r²SCAN run on Nb₂HfAs in #63 finished: calculated band gap = 0.00 eV
HSE run on Sn(SO4)2·2H2O in P21/c finished: calculated band gap = 5.77 eV
HSE run on Ba7BiSe5 in Cmcm finished: calculated band gap = 0.08 eV
HSE run on Bi5CoFe4O15 in P1 finished: calculated band gap = 3.11 eV
r²SCAN run on CsCl-type TlTm (remark: 4f levels left out) finished: calculated band gap = 0.00 eV
r²SCAN run on PtSr₃LiO₆ in #167 finished: calculated band gap = 0.00 eV
HSE run on NpBiSrO₆ in #163 finished: calculated band gap = 2.88 eV
r²SCAN+U run on PuSr₂LiO₆ in #14 finished: calculated band gap = 2.28 eV
HSE run on TiAgF₅ in #15 finished: calculated band gap = 3.41 eV
HSE run on RbNaScCl5 in C2/c finished: calculated band gap = 5.22 eV
r²SCAN+rVV10 run on C₂H₁₂FFeN₆O₈S₂ in #15 finished: calculated band gap = 1.78 eV
r²SCAN+U run on CeAgTl₂Cl₆ in #14 finished: calculated band gap = 2.11 eV